Calculated properties

Crystal	Symmetry	System	Theory	Zero-phonon line for electron capture in charge state +1 [eV]	Franck–Condon shift for electron capture at charge +1 [eV]	Mean energy of the phonons coupled to electron capture by a center of charge +1 [meV]	Huang–Rhys factor S (lower bound, electron capture, q = +1)	Classical electron capture barrier for charge state +1 [eV]	Emission bandwidth at 300 K for electron capture by a center of charge +1 [eV]
α-AlF3	R-3c, No. 167	Br dopant on a F site (BrF)	r2SCAN with HSE06 band edges	7.18	1.63	63	25.8	4.73	0.82